DFT results

With r2SCAN+rVV10 with HSE06 band edges, we obtain for P4/nmm LiOH(001) on Pnma SrGd2O4(001) (remark: 4f levels left out) a VBO (LiOH − SrGd2O4) of -1.33 eV and a CBO (LiOH − SrGd2O4) of -0.233 eV.
Calculations on Fm-3m LiF(100) on I-42m Cu2ZnGeSe4(001) with r2SCAN+rVV10 with HSE06 band edges yield a VBO (LiF − Cu2ZnGeSe4) of -4.81 eV and a CBO (LiF − Cu2ZnGeSe4) of 6.25 eV.